Simulation summary

We ran r²SCAN on GaMo (Cmcm, No. 63) and found that its lowest optical phonon at the zone centre (negative if imaginary) is 52.05 cm⁻¹.
When LiNbO3-type MgO₃Ti (+1% biaxial strain in the (10-10) plane) is calculated with GGA-PBEsol, the lowest optical phonon at the zone centre (negative if imaginary) is 235.3 cm⁻¹, the mean electronic relative permittivity is 5.106 and the long-wavelength refractive index (mean over directions) is 2.260. As measured, unstrained MgO3Ti (geikielite (hexagonal), R-3) has a refractive index of 2.19 (mean index).
When VAu3 (Pm-3m) is calculated with optB88-vdW, the lowest optical phonon at the zone centre (negative if imaginary) is 71.66 cm⁻¹.
We ran r²SCAN on Ba₃MoO₆ (C2/m, No. 12) (+2% biaxial strain in the (010) plane) and found that its lowest optical phonon at the zone centre (negative if imaginary) is 65.93 cm⁻¹, its mean electronic relative permittivity is 4.434 and its long-wavelength refractive index (mean over directions) is 2.106.
When MoP (P6̄m2, No. 187) (+3% shear strain between [0001] and [11-20]) is calculated with HSE, the lowest optical phonon at the zone centre (negative if imaginary) is 393.0 cm⁻¹.
We ran r²SCAN on AsBaMn₂P (I4mm, No. 107) (remark: doubtful) and found that its lowest optical phonon at the zone centre (negative if imaginary) is 93.04 cm⁻¹.
When SSeTlY (P6̄m2, No. 187) (-2.4% uniaxial strain along [0001]) is calculated with PET-MAD-S 1.6 (machine-learned potential), the lowest optical phonon at the zone centre (negative if imaginary) is 34.37 cm⁻¹.
When ordered PbS₀.₂₅Te₀.₇₅ (C2/m, No. 12) (+0.75% uniaxial strain along [010]) is calculated with GGA-PBEsol, the lowest optical phonon at the zone centre (negative if imaginary) is 30.40 cm⁻¹.